First-principles data

## Tl2ReBr6 [C2/m], sheet, 2 layers
vdW-DF2 results
remark: not the ground state
calculated E$_{gap}$: 0.6 eV

## SnTiHf$_2$Te$_8$ [#10]
SOGGA results
calculated E$_{gap}$: 0.0 eV